{"formula": "ordered Ba0.75Sr0.25Mg", "sg": "P4/mmm", "case": "neutral barium vacancy (14-fold site), simulation box of 32 atoms", "xc": "TM", "near-Fermi-level density of states (DOS, window half-width ≈ 0.4 eV) [states/eV per atom]": 1.066}
{"formula": "AlPt13Pd2", "sg": "P4/mmm", "case": "widely separated impurity pair", "xc": "BEEF-vdW", "near-Fermi-level density of states (DOS, window half-width ≈ 0.4 eV) [states/eV per atom]": 1.289}
{"formula": "Pt3NiSe8", "sg": "R-3m", "xc": "OFR2", "near-Fermi-level density of states (DOS, window half-width ≈ 0.4 eV) [states/eV per atom]": 0.224}
{"formula": "Sr2PdCu3Sn4", "sg": "P-4m2", "case": "neutral palladium-on-tin antisite (site 2 of 3), simulation box of 30 atoms", "xc": "r2SCAN+D3(BJ)-ATM", "near-Fermi-level density of states (DOS, window half-width ≈ 0.4 eV) [states/eV per atom]": 0.409}